DFT results

C on O's site next to Nb on Hf's site in monoclinic HfO2 (space group P21/c) (in its lowest form at each charge) was studied in DD-r²SCAN (remark: not checked against measurements), where its lowest principal value of the elastic dipole (positive if it expands the crystal) (charge -1, Fermi level at the valence band top) equals -0.4 eV, its middle principal value of the elastic dipole (positive if it expands the crystal) (charge -1, Fermi level at the valence band top) equals 2.6 eV and its highest principal value of the elastic dipole (positive if it expands the crystal) (charge -1, Fermi level at the valence band top) equals 6.6 eV. A free-standing 2.9 nm thick (0001) film of Re (space group P63/mmc) (13 atomic layers) was studied in RPBE on rescaled r²SCAN geometries (remark: not checked against measurements), where its excess energy over the bulk crystal (0 K) equals 0.156 eV/atom and its excess energy per nominal surface area (0 K) equals 2.43 J/m². Within HSE06 ΔSCF on r²SCAN geometries, Cd on Ga's site next to Si on Ga's site in zinc-blende GaP (space group F-43m) (charge 0, atom: Cd with 4 P at 2.49 to 2.53 Å, part of the defect) (remark: such values missed their lab check, which had only other elements; one k-point can split like atoms by about 0.3 eV) is found to have a core-level Cd 3d binding-energy shift (relative to Cd on Ga's site at charge -1) of 0.35 eV. A Ga atom (bonded to 4 O; 3.96 Å from the defect) at interstitial H (charge -1; as H on metal; nearest metals Zn at 1.6 Å, Zn at 2.0 Å, Zn at 3.2 Å, Ga at 3.2 Å and Zn at 3.5 Å) in amorphous oxide of Ga and Zn in the atomic ratio 1:1 was studied in DFT (r2SCAN) (remark: such values missed their lab check; a learned potential made the glass; usually not the lowest form at this charge), where its quadrupole coupling C_Q of ⁷¹Ga equals -21.6 MHz and its field-gradient asymmetry η equals 0.51.